Compound & Symmetry & System & Functional & Remark & Lower end of the stable charge-state range [e] \\
\hline
InAl3As4 & P-43m, no. 215 & interstitial C atom, chemically ordered alloy & DD-RSH-CAM & a charge may not be stable; a lower state may be missing; this method missed its lab check & -2 \\